Calculated properties

* CaLa2Sb2 [I4/mmm, tetragonal]: r²SCAN+rVV10, for the best-conducting or the mean polarisation (remark: above a zero of ε1 at 0.92 eV that is too damped to count) energy of the lowest plasmon for the best-conducting or the mean polarisation 13.09 eV
* ErZn2 [Imma], wavelength: 555, thickness: 200: PBEsol, for the best-conducting or the mean polarisation (remark: above a zero of ε1 at 2.25 eV that is too damped to count) energy of the lowest plasmon for the best-conducting or the mean polarisation 13.22 eV
* GaTa3N4 [Pm-3m]: r²SCAN, for the best-conducting or the mean polarisation (remark: above a zero of ε1 at 3.75 eV that is too damped to count) energy of the lowest plasmon for the best-conducting or the mean polarisation 16.60 eV
* Ta2NbWS8 [Imm2, orthorhombic]: r²SCAN, for the best-conducting or the mean polarisation energy of the lowest plasmon for the best-conducting or the mean polarisation 1.05 eV
* Cu5Ge2 [Cmcm]: r²SCAN, for the best-conducting or the mean polarisation energy of the lowest plasmon for the best-conducting or the mean polarisation 16.32 eV
* cubic Nb3Sn: r²SCAN, for the best-conducting or the mean polarisation (remark: above a zero of ε1 at 0.97 eV that is too damped to count) energy of the lowest plasmon for the best-conducting or the mean polarisation 20.12 eV
* Ta5V [Cmmm, orthorhombic]: r²SCAN, for the best-conducting or the mean polarisation (remark: above a zero of ε1 at 2.08 eV that is too damped to count) energy of the lowest plasmon for the best-conducting or the mean polarisation 21.91 eV
* Sc4RhIn [F-43m, cubic]: r²SCAN, for the best-conducting or the mean polarisation (remark: above a zero of ε1 at 1.70 eV that is too damped to count) energy of the lowest plasmon for the best-conducting or the mean polarisation 12.72 eV
* Hf5Rh2In4 [Pbam, orthorhombic]: r²SCAN, for the best-conducting or the mean polarisation (remark: above a zero of ε1 at 1.25 eV that is too damped to count) energy of the lowest plasmon for the best-conducting or the mean polarisation 14.28 eV
* FeNi2B [Pnma]: r²SCAN, for the best-conducting or the mean polarisation (remark: above a zero of ε1 at 6.13 eV that is too damped to count) energy of the lowest plasmon for the best-conducting or the mean polarisation 15.72 eV
* Zr3ZnN [Cmcm, orthorhombic]: r²SCAN+rVV10, for the best-conducting or the mean polarisation (remark: above a zero of ε1 at 1.37 eV that is too damped to count) energy of the lowest plasmon for the best-conducting or the mean polarisation 15.79 eV
* Mg5FeRh6 [P4/mmm]: r²SCAN, for the best-conducting or the mean polarisation (remark: above a zero of ε1 at 7.37 eV that is too damped to count) energy of the lowest plasmon for the best-conducting or the mean polarisation 15.34 eV
* KSrCu2Te4 [I4mm, tetragonal]: r²SCAN+rVV10, for the best-conducting or the mean polarisation energy of the lowest plasmon for the best-conducting or the mean polarisation 2.26 eV
* Fe3P [Fm-3m]: r²SCAN, for the best-conducting or the mean polarisation (remark: above a zero of ε1 at 1.10 eV that is too damped to count) energy of the lowest plasmon for the best-conducting or the mean polarisation 21.60 eV
* Mg2ZrIn4 [I4/mmm]: r²SCAN, for the best-conducting or the mean polarisation (remark: above a zero of ε1 at 0.87 eV that is too damped to count) energy of the lowest plasmon for the best-conducting or the mean polarisation 12.25 eV
* ScCoSn [Pnma]: r²SCAN, for the best-conducting or the mean polarisation (remark: above a zero of ε1 at 0.35 eV that is too damped to count) energy of the lowest plasmon for the best-conducting or the mean polarisation 15.42 eV
* Ti3Tc2Sn [P4/mmm]: r²SCAN, for the best-conducting or the mean polarisation (remark: above a zero of ε1 at 0.45 eV that is too damped to count) energy of the lowest plasmon for the best-conducting or the mean polarisation 15.74 eV
* D022 HfAl3 [I4/mmm], wavelength: 633, thickness: 10: r²SCAN, for the best-conducting or the mean polarisation (remark: above a zero of ε1 at 1.10 eV that is too damped to count) energy of the lowest plasmon for the best-conducting or the mean polarisation 16.67 eV
* Sc3Se2S [Immm, orthorhombic]: r²SCAN, for the best-conducting or the mean polarisation energy of the lowest plasmon for the best-conducting or the mean polarisation 2.58 eV
* TiTc2Sb [Fm-3m, cubic]: r²SCAN+rVV10, for the best-conducting or the mean polarisation (remark: above a zero of ε1 at 0.79 eV that is too damped to count) energy of the lowest plasmon for the best-conducting or the mean polarisation 21.19 eV
* η-TiNi3 [P63/mmc, hexagonal]: r²SCAN, for the best-conducting or the mean polarisation (remark: above a zero of ε1 at 0.25 eV that is too damped to count) energy of the lowest plasmon for the best-conducting or the mean polarisation 10.80 eV
* Fe7Ni5 [Cmmm, orthorhombic]: r²SCAN, for the best-conducting or the mean polarisation energy of the lowest plasmon for the best-conducting or the mean polarisation 12.29 eV
* V2AlC MAX phase [P63/mmc, hexagonal]: r²SCAN, for the best-conducting or the mean polarisation (remark: above a zero of ε1 at 1.59 eV that is too damped to count) energy of the lowest plasmon for the best-conducting or the mean polarisation 13.40 eV
* Ag3Al4 [R-3m, rhombohedral], wavelength: 1064, thickness: 10: r²SCAN, for the best-conducting or the mean polarisation energy of the lowest plasmon for the best-conducting or the mean polarisation 11.56 eV
* Y4SbSe3 [I4/mmm, tetragonal], wavelength: 633, thickness: 10: PBEsol, for the best-conducting or the mean polarisation energy of the lowest plasmon for the best-conducting or the mean polarisation 1.81 eV
* TiCuIn [P63/mmc, hexagonal]: r²SCAN, for the best-conducting or the mean polarisation (remark: above a zero of ε1 at 2.62 eV that is too damped to count) energy of the lowest plasmon for the best-conducting or the mean polarisation 13.89 eV
* YNiIr2Si2 [Imma, orthorhombic]: r²SCAN, for the best-conducting or the mean polarisation (remark: above a zero of ε1 at 0.42 eV that is too damped to count) energy of the lowest plasmon for the best-conducting or the mean polarisation 19.64 eV
* Ti10HgPbSb4 [I422, tetragonal]: r²SCAN, for the best-conducting or the mean polarisation (remark: above a zero of ε1 at 1.07 eV that is too damped to count) energy of the lowest plasmon for the best-conducting or the mean polarisation 17.35 eV
* Mg2Cu3Ge [P63/mmc, hexagonal]: r²SCAN, for the best-conducting or the mean polarisation (remark: above a zero of ε1 at 1.28 eV that is too damped to count) energy of the lowest plasmon for the best-conducting or the mean polarisation 15.12 eV
* Sc4Bi2O [I4/mmm, tetragonal]: r²SCAN, for the best-conducting or the mean polarisation (remark: above a zero of ε1 at 0.53 eV that is too damped to count) energy of the lowest plasmon for the best-conducting or the mean polarisation 15.35 eV
* TaMo2 [I4/mmm, tetragonal]: r²SCAN, for the best-conducting or the mean polarisation (remark: above a zero of ε1 at 1.97 eV that is too damped to count) energy of the lowest plasmon for the best-conducting or the mean polarisation 10.89 eV
* TiTa5C4 [C2/m, monoclinic]: r²SCAN, for the best-conducting or the mean polarisation (remark: above a zero of ε1 at 1.12 eV that is too damped to count) energy of the lowest plasmon for the best-conducting or the mean polarisation 23.20 eV